Al₅As₄Sb in Cm, S(As) (site 2 of 2), substituted fraction x = 1/12; PET-OMat-S (machine-learned potential); ΔE_sub: -0.23 eV